A (101)-oriented surface of Ba2Rh (P42/mnm) (7.7 Å thick film) was studied in MS-PBEl (remark: doubtful: it includes the strain energy of another functional's geometry), where its surface energy per unit area equals 0.37 J/m². Within GGA-PBEsol, a (110)-oriented surface of Nb5IrRh4 (P4/mmm) (8.0 Å thick film) is found to have a surface energy per unit area of 2.84 J/m². Within MACE-MPA-0 (machine-learned potential), a (010)-oriented surface of Zr2Ti3Si4 (P21/c) (10.2 Å thick film) is found to have a surface energy per unit area of 2.30 J/m². Within HSE06, a (110)-oriented surface of NbCo2Cu (Fm-3m) (6.1 Å thick film) (remark: doubtful: it includes the strain energy of another functional's geometry) is found to have a surface energy per unit area of 2.79 J/m².